Simulation summary

compound; symmetry; case; functional; first inflection point of the N K-edge with a full core hole [eV]; photon energy of the first N K-edge NEXAFS peak (FCH) [eV]; cross-section σ at the first nitrogen K-edge NEXAFS peak with a full 1s hole [Mb]; N K-edge XAS energy at maximum intensity, E_max (FCH) [eV]
ordered Sc0.8In0.2N; I4/m, tetragonal; element: N, hole: whole; r²SCAN, with a whole hole; 397.7; 398.8; 1.390; 398.8